Simulation summary

Crystal & Space group & Case & Method & Result \\
\hline
MgTiCu$_{2}$ & P4/mmm, No. 123 & - & PET-OMat-S (machine-learned potential) & softest optical mode frequency at q = 0 (negative if unstable) 137.0 cm⁻¹ \\
Pt$_{5}$Ga & Cmmm, No. 65 & - & PET-OMAD-S (machine-learned potential) & softest optical mode frequency at q = 0 (negative if unstable) 89.93 cm⁻¹ \\
Cs$_{2}$MgI$_{2}$Cl$_{2}$ & I4/mmm, No. 139 & -1.5% [100] uniaxial strain & GGA-PBEsol & softest optical mode frequency at q = 0 (negative if unstable) 34.82 cm⁻¹; orientationally averaged electronic relative permittivity ε$_{r}$,∞ 3.296; directionally averaged long-wavelength refractive index 1.815 \\
ScCu$_{2}$GaO$_{4}$ & P$\bar{3}$m1, No. 164 & - & GGA-PBEsol & softest optical mode frequency at q = 0 (negative if unstable) 42.94 cm⁻¹; orientationally averaged electronic relative permittivity ε$_{r}$,∞ 6.064; mean κ$_{lat}$ (T = 300 K) 13.73 W m-1 K-1; basal-plane (⊥ c) lattice thermal conductivity at T = 300 K 11.14 W m-1 K-1; lattice thermal conductivity κ$_{L}$ along c at 300 K 18.90 W m-1 K-1; direction-averaged lattice contribution to the thermal conductivity at 300 K with every element isotopically pure 13.92 W m-1 K-1 \\
ordered In$_{0.5}$Al$_{0.5}$P$_{0.75}$As$_{0.25}$ & P$\bar{4}$m2, No. 115 & - & r²SCAN & softest optical mode frequency at q = 0 (negative if unstable) 53.98 cm⁻¹ \\
rutile GeO2 & P42/mnm & +2.25% shear strain between [001] and [110] & HSE & softest optical mode frequency at q = 0 (negative if unstable) 173.1 cm⁻¹ \\
Pd$_{10}$ZnIn & C2/m, No. 12 & - & r²SCAN & softest optical mode frequency at q = 0 (negative if unstable) 88.75 cm⁻¹ \\
Ag$_{2}$Cu$_{2}$TiS$_{4}$ & I$\bar{4}$2m, No. 121 & - & GGA-PBEsol & softest optical mode frequency at q = 0 (negative if unstable) 51.98 cm⁻¹; orientationally averaged electronic relative permittivity ε$_{r}$,∞ 8.521; directionally averaged long-wavelength refractive index 2.919 \\
Pd5Sn & C2/m & +3% biaxial strain in the (010) plane & PET-OMat-S (machine-learned potential) & softest optical mode frequency at q = 0 (negative if unstable) 92.95 cm⁻¹ \\
ordered Ta$_{0.5}$Nb$_{0.5}$Co$_{2}$Al$_{3}$ & I4/mmm, No. 139 & - & PET-OMAD-S (machine-learned potential) & softest optical mode frequency at q = 0 (negative if unstable) 119.7 cm⁻¹ \\
Cs2Cd2SPo2 & C2/m & +3% uniaxial strain along [001], other dimensions held & GGA-PBEsol & softest optical mode frequency at q = 0 (negative if unstable) 28.14 cm⁻¹ \\
AgGaC$_{4}$P$_{2}$N$_{2}$ & Cmm2, No. 35 & - & r²SCAN & softest optical mode frequency at q = 0 (negative if unstable) -28.83 cm⁻¹; orientationally averaged electronic relative permittivity ε$_{r}$,∞ 2.697; directionally averaged long-wavelength refractive index 1.642 \\